Computed values

## In2MnBa2O6 (No. 139)
PBE+U results
average volume per atom: 16.1 Å³/atom

## GaSe, sheet
PBEsol results
remark: without LO-TO splitting
top zone-centre optical mode: 306 cm-1

## CuCo (No. 156), -0.5% (0001) biaxial strain
PBE results
average volume per atom: 11.4 Å³/atom

## WRuO5 (No. 107)
LDA results
net magnetization: 0.00 μB per atom

## KO3Cl (No. 160), lattice fixed to that of KO3Br
r²SCAN results
conduction-band effective mass: 1.30 m_e

## ordered Sc0.75Al0.25N (No. 166)
r²SCAN results
calculated minimum direct band gap: 1.916 eV

## TaScO4 (No. 65)
GW (G₀W₀@PBE) results
calculated energy gap: 4.05 eV

## LiNbO3-type SnMgO3, -2% strain applied along the [0001] axis
PBEsol results
lowest zone-centre optic mode frequency (negative when imaginary): 190.6 cm-1

## FeTe, sheet
PBE results
highest spin moment of any atom: 1.915 Bohr magnetons

## ordered Mg0.5Cd0.5Te (No. 160)
PBE results
calculated minimum direct band gap: 1.263 eV

## SnSrSe2 (No. 123)
PBE0@PBE results
calculated energy gap: 1.00 eV

## Ge2InTaO6 (No. 123)
r2SCAN+rVV10 results
lowest zone-centre optic mode frequency (negative when imaginary): -312.6 cm-1

## Pb3SnS4 (No. 65)
SevenNet-0 (machine-learned potential) results
average volume per atom: 26.6 Å³/atom

## Sr2BN2Br (R-3m), -2% biaxial strain in the (0001) plane
revPBE+D3(BJ) results
remark: doubtful
m_h* (harmonic average over directions): 3.284 m_e

## ZnPb2S2Se (No. 119)
PBEsol results
remark: doubtful: the gap is so narrow that the bands may be crossed or inverted
calculated energy gap: 0.03 eV

## ordered Sn0.5Si0.5O2 (No. 65), +2% (001) biaxial strain
rigid-ion Morse (force field) results
lowest zone-centre optic mode frequency (negative when imaginary): -202.4 cm-1